At the DFT-r2SCAN level, an O atom (bonded to 2 In, 1 Ga and 1 Zn; 3.57 Å from the defect) at an O vacancy holding one H (charge -1; as H on metal; the missing O was bonded to 3 In and 1 Ga; nearest metals Zn at 1.4 Å, In at 1.8 Å, In at 2.3 Å, Ga at 3.0 Å and Ga at 3.5 Å) in reduced-density amorphous InGaZnO4 (ρ = 5.53 g cm⁻³) (remark: not checked against measurements; a learned potential made the glass; metals trap two of the electrons, and in HSE06 such forms are almost never as stable as charge +1; includes a lasting rearrangement of the glass; without the cell's charged background, about 0.2 eV higher per unit of positive charge; with the core hole its sign may differ) shows an initial-state oxygen 1s core-electron binding energy minus its mean value in the film without defects of 0.29 eV and an initial-state ΔBE(O 1s) vs. the same atom without the defect of -0.04 eV.